With r2SCAN+rVV10, we obtain for Ta3AlC2 (0001) (P63/mmc) grown on thorium mononitride (100) (Fm-3m) a work of separation of 2.78 J/m², a shortest distance across of 3.09 Å and a contact potential of 2.79 eV.

Calculations on Ta2Te3 (20-1) (C2/m) grown on Ba3As14 (010) (P21/c) with r2SCAN+rVV10 (remark: this method failed a lab check: work of separation) yield a work of separation of 0.26 J/m².

Calculations on copper aluminum ditelluride (110) (I-42d) grown on rubidium calcium fluoride (110) (Pm-3m) with r2SCAN+rVV10 yield a work of separation of 0.83 J/m², a shortest distance across of 1.76 Å and an interface dipole of 1.38 eV.

Calculations on bismuth (01-12) (R-3m) grown on silica (01-11) (P3221) with r2SCAN+rVV10 (remark: this method failed a lab check: work of separation) yield a work of separation of 0.27 J/m².

Calculations on copper (111) bonded to magnesium silicon nitride (100) with r2SCAN+rVV10 (remark: this method failed its lab check) yield a work of separation of 1.79 J/m², a work of adhesion (at most twice the metal's surface energy) of 1.79 J/m² and a contact angle of 92 degrees.

Calculations on Ag2BaGeS4 (001) (I-42m) grown on Ca3PN (110) (Pm-3m) with r2SCAN+rVV10 yield a work of separation of 0.96 J/m², a shortest distance across of 2.12 Å and an interface dipole of 1.73 eV.

Calculations on aluminum fluoride (11-20) (R-3c) grown on Bi2Se3O10 (110) (C2/c) with r2SCAN+rVV10 yield a work of separation of 0.76 J/m², a shortest distance across of 1.85 Å and an interface dipole of 2.15 eV.

Calculations on P63/mmc MoS2(0001) on P4/nmm LaSF(001) with r2SCAN+rVV10 yield a work of separation of 0.30 J/m², a shortest distance across of 3.45 Å and an interface dipole of -0.09 eV.

With r2SCAN+rVV10, we obtain for Pnma GeS(100) on R-3m KLaO2(0001) a work of separation of 0.26 J/m², a shortest distance across of 3.26 Å and an interface dipole of 1.75 eV.

Calculations on platinum diselenide (0001) (P-3m1) grown on AgCu2PS4 (010) (Pmn21) with r2SCAN+rVV10 (remark: this method failed a lab check: work of separation) yield a work of separation of 0.36 J/m².

With r2SCAN+rVV10, we obtain for dirhodium phosphide (110) (Fm-3m) grown on magnesium aluminate (110) (Fd-3m) (remark: this method failed a lab check: work of separation) a work of separation of 1.17 J/m².

With r2SCAN+rVV10, we obtain for P63/mmc Ru(10-10) on Im-3m K(110) a work of separation of 1.35 J/m², a shortest distance across of 3.31 Å and a contact potential of 2.45 eV.

With r2SCAN+rVV10, we obtain for thallium (0001) bonded to tungsten carbide-type tantalum nitride (10−10) a work of separation of 1.07 J/m², a work of adhesion (at most twice the metal's surface energy) of 0.94 J/m², a contact angle of 0 degrees and a spacing of 2.60 Å.

Calculations on Ir3Si (101) (I4/mcm) grown on Sc3InN (111) (Pm-3m) with r2SCAN+rVV10 yield a work of separation of 4.84 J/m², a shortest distance across of 2.49 Å and a contact potential of 1.09 eV.

Calculations on niobium nitride (100) (Fm-3m) grown on samarium (0001) (P63/mmc) with r2SCAN+rVV10 yield a work of separation of 2.53 J/m², a shortest distance across of 2.39 Å and a contact potential of -0.21 eV.

Calculations on Im-3m Nb(110) on P63/mmc Pt2B(10-10) with r2SCAN+rVV10 yield a work of separation of 4.54 J/m², a shortest distance across of 2.31 Å and a contact potential of -0.78 eV.

With r2SCAN+rVV10, we obtain for lanthanum oxyorthosilicate (010) (P21/c) grown on AgScO2 (01-12) (R-3m) a work of separation of 1.21 J/m², a shortest distance across of 2.14 Å and an interface dipole of -0.56 eV.

With r2SCAN+rVV10, we obtain for ZrIr3 (100) (Pm-3m) grown on V2B3 (010) (Cmcm) a work of separation of 5.54 J/m², a shortest distance across of 2.31 Å and a contact potential of 0.97 eV.

With r2SCAN+rVV10, we obtain for molybdenum ditelluride (001) (P21/m) grown on Nb4O5 (100) (P42/nmc) a work of separation of 1.37 J/m², a shortest distance across of 2.68 Å and a contact potential of 0.52 eV.

Calculations on Cu3Au (111) bonded to Ti-terminated titanium silicon carbide (0001) with r2SCAN+rVV10 yield a work of separation of 3.97 J/m², a work of adhesion (at most twice the metal's surface energy) of 3.26 J/m², a contact angle of 0 degrees and a spacing of 2.14 Å.

With r2SCAN+rVV10, we obtain for K2PtS2 (001) (Immm) grown on Bi2In4S9 (100) (P21/m) a work of separation of 0.36 J/m², a shortest distance across of 3.11 Å and an interface dipole of -2.87 eV.

With r2SCAN+rVV10, we obtain for I4/mcm Hf2Ge(101) on R-3m RbTmO2(10-11) (remark: this method failed a lab check: work of separation) a work of separation of 1.37 J/m².

With r2SCAN+rVV10, we obtain for tin monosulfide (100) (Pnma) grown on ceria (111) (Fm-3m) a work of separation of 0.47 J/m², a shortest distance across of 2.21 Å and an interface dipole of -0.06 eV.

Calculations on Fm-3m LaSe(100) on Fd-3m YPt2(100) with r2SCAN+rVV10 yield a work of separation of 1.82 J/m², a shortest distance across of 2.58 Å and a contact potential of -2.13 eV.

With r2SCAN+rVV10, we obtain for YPt3 (100) (Pm-3m) grown on manganese arsenide (10-10) (P63/mmc) a work of separation of 2.89 J/m², a shortest distance across of 2.40 Å and a contact potential of 0.44 eV.

With r2SCAN+rVV10, we obtain for Pm-3m VIr3(111) on R-3c Al2O3(01-12) (remark: this method failed a lab check: work of separation) a work of separation of 2.01 J/m².

With r2SCAN+rVV10, we obtain for I4/mmm SrGa4(101) on C2/m NbSb2(20-1) a work of separation of 1.35 J/m², a shortest distance across of 2.63 Å and a contact potential of -0.29 eV.

With r2SCAN+rVV10, we obtain for beryllium oxide (11-20) (P63mc) grown on cadmium selenide (10-10) (P63mc) a work of separation of 0.27 J/m², a shortest distance across of 2.40 Å and an interface dipole of -0.39 eV.

With r2SCAN+rVV10, we obtain for Ba3P2O8 (0001) (R-3m) grown on MgPSe3 (0001) (R-3) a work of separation of 0.24 J/m², a shortest distance across of 3.45 Å and an interface dipole of -0.34 eV.

With r2SCAN+rVV10, we obtain for PtCoO2 (0001) (R-3m) grown on Bi2Al4O9 (010) (Pbam) (remark: this method failed a lab check: work of separation) a work of separation of 1.29 J/m².

With r2SCAN+rVV10, we obtain for gold (001) bonded to tetragonal zirconia-type zirconia (101) (remark: this method failed a lab check: a work of adhesion's change between two substrates) a work of separation of 0.80 J/m², a work of adhesion (at most twice the metal's surface energy) of 0.80 J/m² and a contact angle of 115 degrees.

Calculations on scandium fluoride (100) (Pm-3m) grown on cobalt(II) oxide (100) (Fm-3m) with r2SCAN+rVV10 yield a work of separation of 0.34 J/m², a shortest distance across of 2.06 Å and an interface dipole of 0.32 eV.